According to HSE03, monoclinic Fe₂Au₄Pd₃ intermetallic [C2/m] has a theoretical E_gap of 0.00 eV.
According to rev-vdW-DF2, a (110)-oriented surface of cubic ZrAg₂In intermetallic [Fm3̄m] (7.1 Å thick film) has a theoretical E_gap of 0.00 eV.